DFT results

[PBEsol] diffusion of the interstitial B along the Σ9 (221)[1-10] symmetric tilt grain boundary in CsCl-type NiAl (remark: not checked against measurements; some host atoms leave their sites in the lowest form): ΔE_seg (reference: same defect in bulk NiAl, negative = segregation favored) = -1.93 eV
[RPBE] diffusion of the Ni self-interstitial along the coincidence interface of NiAl(110) with Ta-terminated WC-type TaN(0001), matched at 13:20 surface cells, rotated by 16.1°, TaN strained by 1.5% and -0.6% (remark: the same calculation in r2SCAN missed its lab check; an idealized interface): ΔE_seg (reference: same defect in bulk NiAl, negative = segregation favored) = -2.54 eV
[r2SCAN] diffusion of the pair of substitutional Cu and a vacancy on Ni sites along the coincidence interface of NiAl(110) with Si-terminated 3C-SiC(111), 10:14 supercell match, relative rotation 10.9°, with the strain (1.4% and -0.6%) applied to SiC (remark: this method missed its lab check; an idealized interface): ΔE_seg (reference: same defect in bulk NiAl, negative = segregation favored) = -0.43 eV
[rev-vdW-DF2] diffusion of the pair of substitutional S and a vacancy on Ni sites along the coincidence interface of NiAl(110) with two sheets of graphene, coincidence lattice of 9:20 surface meshes, azimuthal rotation 30°, graphene strained by 0.8% and -1.2% (remark: the same calculation in r2SCAN missed its lab check; an idealized interface): ΔE_seg (reference: same defect in bulk NiAl, negative = segregation favored) = -2.54 eV
[PBEsol] diffusion of the Ni self-interstitial along the coincidence interface of NiAl(110) with N-terminated wurtzite AlN(000-1), 8:11 supercell match, relative rotation 12.4°, with the strain (3.7% and -2.7%) applied to AlN (remark: the same calculation in r2SCAN missed its lab check; an idealized interface): ΔE_seg (reference: same defect in bulk NiAl, negative = segregation favored) = -3.42 eV